{"compound": "Sc4NbS8", "space_group": "R-3m", "system": "(10-11)-oriented surface", "method": "DFT-r2SCAN", "surface formation energy [J m-2]": 0.44}
{"compound": "Cs2CdGe4", "space_group": "F-43m", "system": "(110)-oriented surface", "method": "DFT-r2SCAN", "surface formation energy [J m-2]": 0.31}
{"compound": "Mn3Ir2Al", "space_group": "Fd-3m", "system": "(331) surface", "method": "DFT-r2SCAN", "surface formation energy [J m-2]": 1.89}
{"compound": "MnFeCoGe", "space_group": "F-43m", "system": "(210) surface", "method": "DFT-r2SCAN", "surface formation energy [J m-2]": 1.84}
{"compound": "LiCu3Ga4S8", "space_group": "P-4", "system": "(110) surface", "method": "DFT-r2SCAN", "surface formation energy [J m-2]": 0.55}
{"compound": "Co2Be", "space_group": "I4/mcm", "system": "(111)-oriented surface", "method": "DFT-PBEsol", "surface formation energy [J m-2]": 2.97}
{"compound": "Pb2CrO5", "space_group": "C2/m", "system": "(001) surface, no spin", "method": "r2SCAN+rVV10", "surface formation energy [J m-2]": 0.46}
{"compound": "Y6CrTe2", "space_group": "P-62m", "system": "(21-30) surface", "method": "DFT-r2SCAN", "surface formation energy [J m-2]": 0.82}